compound	case	functional	remark	²H quadrupole coupling C_Q (eQV_zz/h) [MHz]	EFG tensor asymmetry
amorphous In2O3	H atom (neighbours In at 1.93 Å (which has 5 O), In at 2.00 Å (5 O), In at 2.41 Å (5 O); nearest O at 2.78 and 2.80 Å) at an O vacancy holding two H (charge +2; as one H on metal and a hydroxyl; the missing O was bonded to 4 In; nearest metals In at 1.9 Å, In at 2.2 Å, In at 2.3 Å, In at 2.5 Å and In at 3.7 Å)	HSE06 on r2SCAN geometries	such values missed their lab check, which had only other elements; a learned potential made the glass	0.054	0.20
low-density a-InGaZnO$_{4}$ (ρ = 4.75 g/cm³)	H atom (neighbours In at 1.72 Å (which has 4 O), Zn at 2.15 Å (4 O); nearest O at 2.29 and 2.68 Å) at an O vacancy holding one H (charge -1; as H on metal; the missing O was bonded to 3 In; nearest metals In at 1.6 Å, In at 1.9 Å, In at 2.1 Å, Zn at 3.0 Å and Zn at 3.3 Å)	r²SCAN	such values missed their lab check, which had only other elements; a learned potential made the glass; it may ionize in a larger cell; metals trap two of the electrons, and in HSE06 such forms are almost never as stable as charge +1	0.071	0.03
non-crystalline In-Ga oxide of metal composition In:Ga = 3:1	H atom (neighbours Ga at 1.53 Å (which has 3 O), In at 2.27 Å (5 O); nearest O at 2.14 and 2.58 Å) at interstitial H (charge -1; as H on metal; nearest metals Ga at 1.5 Å, In at 2.3 Å, In at 2.5 Å, In at 3.3 Å and Ga at 3.4 Å)	r²SCAN	such values missed their lab check, which had only other elements; a learned potential made the glass; usually not the lowest form at this charge; includes a lasting rearrangement of the glass	0.085	0.27
amorphous mixed oxide of indium, gallium and zinc in the atomic proportions 2:1:1	H atom (neighbours Zn at 1.64 Å (which has 2 O), In at 1.89 Å (5 O); nearest O at 2.50 and 2.60 Å; H at 2.25 Å) at an O vacancy holding two H (charge 0; as two H on metals; the missing O was bonded to 1 In, 1 Ga and 1 Zn; nearest metals Zn at 1.5 Å, Ga at 2.0 Å, In at 2.2 Å, Ga at 2.8 Å and Zn at 3.7 Å)	r²SCAN	such values missed their lab check, which had only other elements; a learned potential made the glass	0.047	0.70
amorphous In-Ga-Zn oxide (In:Ga:Zn = 2:2:1)	H atom (neighbours Zn at 1.61 Å (which has 3 O), In at 2.11 Å (5 O); nearest O at 2.42 and 2.65 Å) at interstitial H (charge -1; as H on metal; nearest metals Zn at 1.6 Å, In at 2.1 Å, Ga at 2.7 Å, In at 2.8 Å and In at 3.3 Å)	r²SCAN	such values missed their lab check, which had only other elements; a learned potential made the glass; usually not the lowest form at this charge; includes a lasting rearrangement of the glass	0.059	0.29
amorphous mixed oxide of indium, gallium and zinc in the atomic proportions 1:2:1	H atom (neighbours Ga at 1.55 Å (which has 3 O); nearest O at 2.72 and 2.84 Å) at an O vacancy holding one H (charge +1; as H on metal; the missing O was bonded to 3 Ga; nearest metals Ga at 1.7 Å, Ga at 2.7 Å, Zn at 3.2 Å, Ga at 3.3 Å and Zn at 3.5 Å)	LAK on r2SCAN geometries	such values missed their lab check, which had only other elements; a learned potential made the glass	0.081	0.04
amorphous mixed oxide of indium, gallium and zinc in the atomic proportions 10:1:1	H atom (of a hydroxyl; nearest O at 1.008 and 1.61 Å; its O has In at 2.08 Å (which has 5 O), In at 2.12 Å (5 O)) at interstitial H (charge -1; as a hydroxyl; nearest metals In at 2.6 Å, In at 2.6 Å, In at 2.8 Å, In at 2.9 Å and In at 3.0 Å)	r²SCAN	such values missed their lab check, which had only other elements; a learned potential made the glass; it may ionize in a larger cell; metals trap two of the electrons, and in HSE06 such forms are almost never as stable as charge +1; includes a lasting rearrangement of the glass	0.172	0.09
non-crystalline Ga-Zn oxide of metal composition Ga:Zn = 1:2	H atom (neighbours Zn at 1.83 Å (which has 3 O), Ga at 1.85 Å (4 O), Zn at 1.87 Å (3 O); nearest O at 2.40 and 2.70 Å) at an O vacancy holding two H (charge +2; as one H on metal and a hydroxyl; the missing O was bonded to 1 Ga and 3 Zn; nearest metals Ga at 1.9 Å, Zn at 1.9 Å, Zn at 2.1 Å, Zn at 2.8 Å and Zn at 3.3 Å)	r²SCAN	such values missed their lab check, which had only other elements; a learned potential made the glass	0.030	0.80
amorphous mixed oxide of indium, gallium and zinc in the atomic proportions 1:3:2	H atom (of a hydroxyl; nearest O at 0.971 and 2.37 Å; its O has Ga at 1.94 Å (which has 5 O), Ga at 2.00 Å (5 O)) at an O vacancy holding two H (charge +2; as one H on metal and a hydroxyl; the missing O was bonded to 1 In, 1 Ga and 2 Zn; nearest metals Ga at 1.7 Å, Zn at 2.1 Å, Zn at 2.3 Å, In at 2.8 Å and Ga at 3.5 Å)	r²SCAN	such values missed their lab check, which had only other elements; a learned potential made the glass	0.285	0.10
non-crystalline In-Ga oxide of metal composition In:Ga = 1:1	H atom (neighbours In at 1.87 Å (which has 5 O), In at 2.33 Å (6 O); nearest O at 2.65 and 2.71 Å) at interstitial H (charge -1; as H on metal; nearest metals In at 1.9 Å, In at 2.3 Å, In at 2.7 Å, In at 3.2 Å and Ga at 3.4 Å)	LAK on r2SCAN geometries	such values missed their lab check, which had only other elements; a learned potential made the glass; usually not the lowest form at this charge	0.043	0.30
amorphous mixed oxide of indium, gallium and zinc in the atomic proportions 1:1:2	H atom (of a hydroxyl; nearest O at 0.971 and 2.19 Å; its O has In at 2.17 Å (which has 5 O), Zn at 2.26 Å (6 O), In at 2.27 Å (5 O)) at interstitial H (charge +1; as a hydroxyl; nearest metals In at 2.5 Å, In at 2.6 Å, Zn at 2.7 Å, In at 2.8 Å and Zn at 2.8 Å)	r²SCAN	such values missed their lab check, which had only other elements; a learned potential made the glass	0.284	0.04
amorphous mixed oxide of indium, gallium and zinc in the atomic proportions 3:1:1	H atom (neighbours Ga at 1.74 Å (which has 4 O), In at 1.91 Å (5 O); nearest O at 2.52 and 2.55 Å) at an O vacancy holding one H (charge +1; as H on metal; the missing O was bonded to 2 In and 1 Ga; nearest metals Ga at 1.6 Å, In at 2.2 Å, In at 2.6 Å, In at 3.2 Å and In at 3.6 Å)	r²SCAN	such values missed their lab check, which had only other elements; a learned potential made the glass	0.056	0.39